DFT results

Formula	Case	Method	Remark	Lowest-energy charge state over the entire In0.5Ga0.5As bandgap [e]
vacant As site close to the coherent, pseudomorphic In0.5Al0.5As/In0.5Ga0.5As(001) interface	6.6 Å from interface 1 on the In0.5Ga0.5As side, at a site with 2 Ga and 2 In nearest neighbours	HISS	one site in one model; shallow levels aren't counted	1
interstitial O near the interface of Al2O3 on cation-terminated In0.5Ga0.5As(001)	6.0 Å into the In0.5Ga0.5As from interface 2, the lower cation-terminated (001) face of In0.5Ga0.5As against Al2O3, bonded to 1 As + 1 Ga + 1 In at charge +2, bonded to 2 Ga + 2 In at charge -2	r2SCAN	one site in one model; shallow levels aren't counted	0.00